At the r2SCAN+rVV10 level, BiPdTe in P213 shows a volume per atom of 25 Å³ per atom.